formula; space group; method; theoretical offset of the absorption onset above the band gap [eV]; optical absorption edge at 10 μm⁻¹ (direct transitions only) [eV]; direct-transition absorption coefficient α(589 nm) [per μm]; photovoltaic efficiency limit of a 0.5 μm film from direct optical transitions [%]
Sr₃Ce₂HfP₆; C2/m, No. 12; r²SCAN+rVV10 shifted to the HSE06 gap; 0.59; 1.45; 59; 15.4
Sr₂ZnSbN; P2₁/m, No. 11; r²SCAN+rVV10 shifted to the HSE06 gap; 0.89; 2.46; 2.0; 11.9
LiTl₂SbO₆; R3, No. 146; r²SCAN shifted to the HSE06 gap; 0.61; 3.14; 0.13; 11.0
FrLiZnTe₂; I-4m2, No. 119; r²SCAN shifted to the HSE06 gap with spin–orbit coupling; 0.11; 3.02; 0.94; 19.1
Cd₂PtPuO₆; C2/m, No. 12; r²SCAN shifted to the HSE06 gap; 0.05; 1.75; 32; 28.7
Ca₃Th₂HfP₆; C2/m, No. 12; r²SCAN shifted to the HSE06 gap; 0.63; 1.38; 27; 8.8
Sb₂PoSe₂; R3m, No. 160; r²SCAN+rVV10 shifted to the HSE06 gap; 0.00; 1.02; 85; 21.5
AgBi₂O₃F; P2₁/m, No. 11; r²SCAN+rVV10 shifted to the HSE06 gap; 0.49; 3.74; 0.00; 3.8